crystal, space group, functional, remark, result, lab value
La3Pt8Sn, R3m, r²SCAN, -, L* 79; a* (CIELAB colour) 0.00; yellowness (b*) 1; CIELAB chroma 1, -
Sr3CaSn4O12, Pm, r²SCAN, -, K/G 1.89; longitudinal sound velocity vL 6.70 km/s; transverse speed of sound 3.73 km/s; average sound velocity 4.16 km/s; Debye characteristic temperature 526 K; theoretical minimum κL 1.4 W m-1 K-1, -
YSi2, C2/m, r²SCAN, -, heat of formation -0.59 eV/atom, -
C30H24CoN4O14, P-1, r2SCAN+rVV10, -, zz component of the Co electric-field-gradient tensor in its principal axis system -12.7 ×10²¹ V/m²; EFG asymmetry (Co) 0.54; absolute value of eQV_zz/h at the cobalt nucleus 129 MHz; highest ν_NQR(Co) 26.8 MHz, -
C17H14O, P-1, r2SCAN+rVV10, -, m*_DOS (electrons) 9.5 mₑ; effective density of states in the conduction band at 300 K 7.4e+20 cm⁻³; ΔE to next CB 0.05 eV; effective mass of holes 21 mₑ; mdh* 11 mₑ; VB effective density of states at 300 K 9.1e+20 cm⁻³, -
Ti4Sn2N, I4/mmm, r²SCAN, -, shortest Ti–N distance 2.05 angstrom; shortest Ti–Sn distance 2.86 angstrom, -
Ta2FeCo3, R-3m, r²SCAN, -, DOS at EF with SOC 1.00 per eV per atom; binding energy per atom relative to free atoms (SOC included) 5.69 eV/atom, -
PtP2S6, C2, r2SCAN+rVV10, -, zz component of the P electric-field-gradient tensor in its principal axis system -1.08 ×10²¹ V/m²; EFG asymmetry (P) 0.23, -
BaLaSe2, P63/mmc, r2SCAN+rVV10, -, atomic volume 31.4 A^3/atom, -
Tl2SiTe3, P-1, r2SCAN+rVV10, -, calculated direct band gap 1.12 eV; calculated fundamental gap including spin–orbit effects 0.82 eV, -
ZrPd4Sb, Cmmm, r²SCAN, -, reflectance at a wavelength of 450 nm 50 %; reflectance at a wavelength of 550 nm 49 %; reflectance at a wavelength of 633 nm 51 %; reflectance at a wavelength of 650 nm 51 %, -
LiVO2, C2/m, r2SCAN+U, -, zz component of the Li electric-field-gradient tensor in its principal axis system 0.033 ×10²¹ V/m²; EFG asymmetry (Li) 0.11; absolute value of eQV_zz/h at the lithium nucleus 0.032 MHz; highest ν_NQR(Li) 0.016 MHz; zz component of the V electric-field-gradient tensor in its principal axis system 6.24 ×10²¹ V/m²; EFG asymmetry (V) 0.84, -
Sr3TaP3O, Pnma, r2SCAN+rVV10, -, effective electron mass in the a direction 0.56 mₑ; electron effective mass along b 0.93 mₑ; c-axis electron effective mass 1.5 mₑ, -
WMnRh6, P4/mmm, r²SCAN, -, spectral width of the hyperbolic regime 0.00 eV; avg. Im ε_inter for λ from 800 to 2500 nm 57, -
SrAl2SnS6, C2/c, r2SCAN+rVV10, -, calculated direct band gap 1.17 eV; calculated fundamental gap including spin–orbit effects 1.13 eV, -
ordered BiTe0.5S2.5, Cmcm, r2SCAN+rVV10, -, crystal density 4.81 g/cm³, -
Fe2RuGa, F-43m, r²SCAN, -, magnetization M 1.50 μB per atom, -
RbAgZrCl6, P-31c, r2SCAN+rVV10 shifted to the HSE06 gap, -, long-wavelength refractive index 1.75; ε∞ 3.05; n(589 nm) 1.79; optical anisotropy Δn in the long-wavelength limit 0.033; Δn at 589 nm 0.042; V-number 25, -
GdNpSe4, Imm2, r2SCAN+rVV10, -, 5d-projected local density of states at the Fermi level per eV per gadolinium atom 0.066; 4f-projected local density of states at the Fermi level per eV per gadolinium atom 0.015; 6d-projected local density of states at the Fermi level per eV per neptunium atom 0.12; 5f-projected local density of states at the Fermi level per eV per neptunium atom 2.29; 4p-projected local density of states at the Fermi level per eV per selenium atom 0.18, -
SrZn2N2, P-3m1, r²SCAN, -, zz component of the Sr electric-field-gradient tensor in its principal axis system -6.56 ×10²¹ V/m²; EFG asymmetry (Sr) 0.00; absolute value of eQV_zz/h at the strontium nucleus 48.4 MHz; highest ν_NQR(Sr) 8.07 MHz; zz component of the Zn electric-field-gradient tensor in its principal axis system 2.47 ×10²¹ V/m²; EFG asymmetry (Zn) 0.00, -
MgTa3Ru4, I4/mmm, r²SCAN, -, absolute value of eQV_zz/h at the ruthenium nucleus 2.35 MHz; highest ν_NQR(Ru) 0.629 MHz, -
SrCa8As6, R-3, r2SCAN + spin-orbit coupling, -, r2SCAN band gap with spin-orbit coupling 1.73 eV, -
K2AcNpO6, P21/c, r2SCAN + spin-orbit coupling, -, spin-splitting energy ΔE (VB) 0.00 meV; valence-band spin-splitting coefficient α 0.00 eV Å; spin-orbit-induced spin splitting in the conduction band 0.00 meV; SOC-induced spin-splitting parameter α (conduction band) 0.00 eV Å, -
Co3Ni6Pt, P21/m, r²SCAN, -, heat of formation 0.00 eV/atom, -
CsTmSiS4, P212121, r2SCAN+rVV10, -, valence-band separation Ev1 − Ev2 0.00 eV, -
Pt2ZrSi, Cmcm, r²SCAN, "metallic, and in good metals electrons carry most of the heat", K/G 2.44; longitudinal sound velocity vL 5.04 km/s; transverse speed of sound 2.60 km/s; average sound velocity 2.91 km/s; Debye characteristic temperature 343 K; theoretical minimum κL 0.89 W m-1 K-1, -
PbRuF7, P-1, r2SCAN+rVV10, -, mean Ru spin magnetic moment including the spin polarization it induces 3 μ_B, -
YMg2Ag, Cmcm, r²SCAN, -, reflectance at a wavelength of 450 nm 74 %; reflectance at a wavelength of 550 nm 71 %; reflectance at a wavelength of 633 nm 70 %; reflectance at a wavelength of 650 nm 70 %, -
BaAsN, C2/m, r2SCAN+rVV10, -, NN N–N separation 1.12 angstrom; NN As–As separation 2.44 angstrom; shortest Ba–N distance 2.87 angstrom, -
Pd12Cu6In, R-3, r²SCAN, -, shortest Pd–Cu distance 2.65 angstrom; NN Pd–Pd separation 2.65 angstrom; shortest Pd–In distance 2.77 angstrom, -
paraelectric SbSI, -, r2SCAN+rVV10, -, distance to the convex hull 0.0 meV per atom; cohesive energy per atom 2.82 eV/atom; crystal density 5.17 g/cm³; formation energy with SOC -0.366 eV/atom, "density = 5.33 g/cm³ (308 K, X-ray); SbSI (phase not stated): formation enthalpy = -25.4 kcal/mol, or -0.367 eV/atom (vapour pressure measurement)"
EuHI, P4/nmm, r2SCAN+rVV10 shifted to the HSE06 gap, -, no(589 nm) 2.32; index of refraction along c at a wavelength of 589 nm 2.28, -